First-principles data

formula; case; functional; length of the new Si-C bond in the product [Å]; length of the new H-C bond in the product [Å]
4H-SiC(0001) with bilayer-height steps and H termination away from the reaction site; reaction SiH4(g) → SiH3* + H* (dissociative adsorption) at two neighbouring atoms of a step's edge (bare C and bare C), 2.62 nm² surface cell; r2SCAN+rVV10; 1.91; 1.10